DFT results

With HSE06, we obtain for an indium–oxygen divacancy in InGaZnO4 (space group P2/m) (cation-ordered, In site with 6 O neighbours (mean 2.19 Å) and O site with 3 In + 1 Zn neighbours (mean 2.12 Å), moment 1 μB in charge state 0 and 0 μB in charge state -1) (remark: such values missed their lab check) a ħω_eff, charge state q = 0, along the 0/-1 configuration coordinate of 27 meV, an E_rel (q = -1, from the q = 0 geometry) of 1.22 eV, a Huang–Rhys factor in charge state -1, starting from the geometry of charge state 0 of 33, a ħω_eff, charge state q = -1, along the 0/-1 configuration coordinate of 32 meV and an emission linewidth at 0 K for electron capture by the 0 charge state of 0.51 eV.

Calculations on a W atom (in F5W; bonded to 5 F, and to C of the surface) of reacted WF6 (split into CH3F5W (with CH3 from the slab, with no bond to the surface) and F (on Si)) on CH3-capped (101) facet of SiO2 in the α-cristobalite phase with 4.9 Si–CH3 bonds per nm² (surface concentration Γ = 0.61 nm⁻²) with r²SCAN ΔSCF on r²SCAN+rVV10 geometries (remark: its lab check passed, but had no case like this; its calibration, in a metal, may not carry over; other products may be lower; less sure, as electrons probably drifted into a level that the hole pulls down; functionals disagree widely; less sure for a transition metal in a compound) yield a W 4f7/2 binding energy (referenced to the vacuum level of the adsorbate-free surface, calibrated to one measured line) of 43.04 eV.